First-principles data

We ran HSE06 on ordered Ga0.2Al0.8As0.6P0.4 (R3m) and found that its calculated E_g is 2.06 eV. We ran HSE06 on Lu1 N3 W1 (Pm) and found that its calculated minimum direct band gap is 1.612 eV and its directionally averaged hole effective mass (harmonic mean) is 0.450 mₑ. When Au2 Sn1 Sr1 Zn1 (I-4m2) is calculated with HSE06, the B_0 is 66 GPa. We ran r2SCAN on Ni8Li3Cu (P-3m1) and found that its enthalpy of formation is 0.04 eV per atom.